Calculations on Sc2O2Se in P-3m1 with LDA yield an effective mass of electrons of 0.75 mₑ.
Calculations on Si3CSn2 in Imm2 with PBEsol yield a formation energy of 0.48 eV/atom.
With HSEsol+SOC, we obtain for LaZn4Ag2 in I4/mmm a calculated VBM–CBM gap of 0.00 eV.
Calculations on Al6AsSb5 in P3m1 (using the Ga6AsSb5 cell parameters) with HSE06 yield a calculated VBM–CBM gap of 1.15 eV.
Calculations on In3AlSbP3 in Pmm2 with MGGAC yield a calculated VBM–CBM gap of 1.54 eV.
With vdW-DF3-opt2, we obtain for In2Ga2PAs3 in P3m1 (uniaxial strain ∥ [0001]: +3.6%) a minimum optical phonon frequency ω_min at the Γ point (imaginary modes negative) of 37.57 cm-1.
Calculations on GaB3Sb3As in Pmm2 with PBEsol yield a volume per atom of 19.0 Å3/atom.
In the lab, unstrained Ta2O5 (phase not stated) shows a density of 8.2 g/cm³ (given as specific gravity). With r²SCAN, we obtain for Ta2O5 in Pmmn (uniaxial strain ∥ [001]: -2%) a lattice constant a of 3.847 Å, a unit-cell parameter b of 13.04 Å, a length of lattice vector c of 3.799 Å, a mass density of 7.704 g cm⁻³, an average nearest-neighbour interatomic distance of 1.926 Å and a minimum distance from O to its nearest neighbors of 1.901 Å.
Calculations on SrPb2SnTe4 in P4/mmm with r²SCAN yield a volume per atom of 35.1 Å3/atom.
With PBEsol, we obtain for CaMgSc4In6 in C2/m a volume per atom of 22.6 Å3/atom.
With PBEsol+D3(BJ), we obtain for MgCdZn2O4 in I-4m2 (remark: doubtful: it includes the strain energy of another functional's geometry) a formation energy of -1.62 eV/atom.
With HSE03, we obtain for CuInSn in R-3m a volume per atom of 21.9 Å3/atom.
With vdW-DF3-opt2, we obtain for BaSr3Mg2P4 in Cm an enthalpy of mixing ΔH_mix from the Cmc21 end members Ba2MgP2 and Sr2MgP2 of 17.21 meV atom⁻¹.
Experimentally, NS (monoclinic, P21/c) at ambient pressure has a density of 2.24 g/cm³ (291 K). Calculations on NS in P2_1/c (pressurized to 6 GPa) with HSE06+D3 yield a mass density of 2.766 g cm⁻³, an average nearest-neighbour interatomic distance of 1.618 Å, a minimum distance from S to its nearest neighbors of 1.618 Å, a maximum first-shell bond length around sulfur of 1.624 Å and a volumetric strain of -24.09 %.
Calculations on AlNbO4 in I-4m2 (biaxial ε∥ = -2%, (001) plane) with M08-HX yield a calculated Eg (direct) of 6.247 eV.
With HSE06, we obtain for Sr4ZnAu in P4/mmm a mean density of states in a window of roughly ±0.2 eV centred on EF of 1.177 states/eV per atom, an elastic tensor component C11 of 20.23 GPa, an elastic tensor component C12 of 25.56 GPa, an elastic tensor component C13 of 8.92 GPa, an elastic tensor component C33 of 34.50 GPa and an elastic tensor component C44 of -3.24 GPa.